Calculations on La$_{2}$PTe (R$\bar{3}$m) with HSE yield an electronic density of states near the Fermi level (within about 0.2 eV) of 0.363 states/eV per atom, an average v$_{F}$ of 6.203 10⁵ m/s, a Voigt–Reuss–Hill shear modulus of 38.85 GPa, a VRH Young's modulus of 97.75 GPa, a C11 of 116.1 GPa and a C12 of 34.03 GPa.
With GGA-PBEsol, we obtain for NiAs-type CoSb (P6$_{3}$/mmc) an electronic density of states near the Fermi level (within about 0.2 eV) of 0.632 states/eV per atom, an average v$_{F}$ of 5.052 10⁵ m/s, a Voigt–Reuss–Hill shear modulus of 76.16 GPa, a VRH Young's modulus of 195.9 GPa, a C11 of 229.8 GPa and a C12 of 120.4 GPa.
With r²SCAN, we obtain for L12 CoNi$_{3}$ (remark: doubtful: the cells may be in different spin or electronic states, so their differences needn't come from the stated change) an electronic density of states near the Fermi level (within about 0.2 eV) of 1.074 states/eV per atom, an average v$_{F}$ of 2.827 10⁵ m/s, a spin polarization near E$_{F}$ of -76.33 % and a largest on-site spin moment of 1.947 μB. When CoNi3 (Fm-3m) is measured, the ordered moment is 1.9 μB (for Co, neutron diffraction).
With LAK, we obtain for CaZn$_{4}$ (I4/mmm) an electronic density of states near the Fermi level (within about 0.2 eV) of 0.463 states/eV per atom.
With r2SCAN+SOC, we obtain for IrNb$_{3}$Ru$_{4}$ (I4/mmm) an electronic density of states near the Fermi level (within about 0.2 eV) of 0.985 states/eV per atom.
Calculations on Hf3C2F (P-3m1) with DFT-LDA yield an electronic density of states near the Fermi level (within about 0.2 eV) of 0.326 states/eV per atom.
With vdW-DF3-opt2, we obtain for α-Sn (Fd$\bar{3}$m) (sheared by +4.5% between the [110] and [001] axes) an electronic density of states near the Fermi level (within about 0.2 eV) of 0.092 states/eV per atom.
Calculations on LaSr (P$\bar{3}$m1) with r2SCAN-L yield an electronic density of states near the Fermi level (within about 0.2 eV) of 1.504 states/eV per atom.
Calculations on OPtSc$_{3}$ (Pm$\bar{3}$m) with SCAN yield an electronic density of states near the Fermi level (within about 0.2 eV) of 1.096 states/eV per atom.
With vdW-DF-cx, we obtain for ordered ZrTiGe$_{0.5}$Si$_{0.5}$ (P4mm) an electronic density of states near the Fermi level (within about 0.2 eV) of 0.870 states/eV per atom.
Calculations on CuGeSiTi (P4/nmm) with MS-B86bl yield an electronic density of states near the Fermi level (within about 0.2 eV) of 0.492 states/eV per atom.
Calculations on AsFGaLa (P4/nmm) with HSE yield an electronic density of states near the Fermi level (within about 0.2 eV) of 0.402 states/eV per atom.
Calculations on BaAg2Ga3 (P6/mmm) (on the lattice of BaAg2Sn3) with DFT-LDA yield an electronic density of states near the Fermi level (within about 0.2 eV) of 0.504 states/eV per atom.
Calculations on PdGa (Pm-3m) with MS-PBEl yield an electronic density of states near the Fermi level (within about 0.2 eV) of 0.339 states/eV per atom and an average v$_{F}$ of 8.868 10⁵ m/s.
Calculations on GaPt$_{2}$SrTi (I$\bar{4}$m2) with rVV10 yield an electronic density of states near the Fermi level (within about 0.2 eV) of 1.044 states/eV per atom.
Calculations on F$_{2}$Fe$_{2}$OPb$_{2}$S$_{2}$ (I4/mmm) (-3% (001) biaxial strain, out-of-plane dimension fixed) with GGA-PBEsol yield an electronic density of states near the Fermi level (within about 0.2 eV) of 0.584 states/eV per atom, a spin polarization near E$_{F}$ of -14.57 %, a largest on-site spin moment of 2.465 μB, a strain energy of 18.61 meV/atom and an average in-plane normal stress (+ tensile, − compressive) of -5.920 GPa.
With HLE17, we obtain for Zr3NiO (Cmcm) (+0.75% biaxial strain in the (010) plane) an electronic density of states near the Fermi level (within about 0.2 eV) of 0.742 states/eV per atom.
Calculations on CGe$_{3}$Si$_{2}$ (Imm2) (+1% isotropic strain within the (001) plane) with GFN1-xTB (tight binding) yield an electronic density of states near the Fermi level (within about 0.2 eV) of 0.027 states/eV per atom, a strain energy of 1.555 meV/atom and an average in-plane normal stress (+ tensile, − compressive) of 1.294 GPa.
With PBEsol+SOC, we obtain for CoPt$_{4}$ (I4/m) an electronic density of states near the Fermi level (within about 0.2 eV) of 1.332 states/eV per atom, a largest on-site spin moment of 1.961 μB and a highest atom-resolved orbital moment m$_{L}$ in absolute value of 0.040 μB.
Calculations on W2SiGe (Cmmm) with r²SCAN yield an electronic density of states near the Fermi level (within about 0.2 eV) of 0.618 states/eV per atom and an average v$_{F}$ of 6.927 10⁵ m/s.
With r2SCAN+SOC, we obtain for In2PSb (R3m) (at 3 GPa) an electronic density of states near the Fermi level (within about 0.2 eV) of 0.019 states/eV per atom.
With GGA-PBEsol, we obtain for Hf$_{3}$InN (Pmmm) an electronic density of states near the Fermi level (within about 0.2 eV) of 0.648 states/eV per atom, a Drude plasma energy ħω_p averaged over directions of 3.468 eV and a (ρλ)_avg over directions of 15.62 10⁻¹⁶ Ω m².
With GGA-PBEsol, we obtain for LaNRu$_{2}$Si$_{2}$ (I4/mmm) an electronic density of states near the Fermi level (within about 0.2 eV) of 0.294 states/eV per atom, a Voigt–Reuss–Hill shear modulus of 63.73 GPa, a VRH Young's modulus of 171.3 GPa, a C11 of 248.8 GPa, a C12 of 128.4 GPa and a C13 of 156.5 GPa.
With GGA-PBEsol, we obtain for AuCuLa$_{2}$ (P4/mmm) an electronic density of states near the Fermi level (within about 0.2 eV) of 0.968 states/eV per atom, an average v$_{F}$ of 4.084 10⁵ m/s, a Voigt–Reuss–Hill shear modulus of 19.59 GPa, a VRH Young's modulus of 53.35 GPa, a C11 of 92.25 GPa and a C12 of 55.42 GPa.
With HSE, we obtain for Al$_{5}$Rh (P4/mmm) an electronic density of states near the Fermi level (within about 0.2 eV) of 0.307 states/eV per atom.
With r2SCAN+SOC, we obtain for CdGaZr$_{4}$ (I422) (+2% [110] uniaxial strain) an electronic density of states near the Fermi level (within about 0.2 eV) of 0.925 states/eV per atom, a strain energy of 2.628 meV/atom and a uniaxial stress (+ tensile, − compressive) of 2.038 GPa.
With mBEEF, we obtain for Ag$_{2}$InNi$_{3}$ (R$\bar{3}$m) an electronic density of states near the Fermi level (within about 0.2 eV) of 0.741 states/eV per atom.
Calculations on GaHfRh$_{4}$Zn$_{2}$ (P4/mmm) with DFT-LDA yield an electronic density of states near the Fermi level (within about 0.2 eV) of 0.202 states/eV per atom.
With r²SCAN, we obtain for CuIr$_{2}$Ta (I4/mmm) (-0.8% isotropic strain within the (001) plane) an electronic density of states near the Fermi level (within about 0.2 eV) of 0.496 states/eV per atom, an average v$_{F}$ of 5.714 10⁵ m/s, a strain energy of 1.365 meV/atom and an average in-plane normal stress (+ tensile, − compressive) of -1.801 GPa.
With BEEF-vdW, we obtain for MoRh$_{2}$Ru$_{4}$Ta (P4/mmm) an electronic density of states near the Fermi level (within about 0.2 eV) of 0.947 states/eV per atom.
With HSE, we obtain for MnP-type NiSi (-3% [001] uniaxial strain) an electronic density of states near the Fermi level (within about 0.2 eV) of 0.185 states/eV per atom.
Calculations on Al$_{3}$Co$_{2}$Rh (Cmmm) with HISS+SOC yield an electronic density of states near the Fermi level (within about 0.2 eV) of 0.179 states/eV per atom.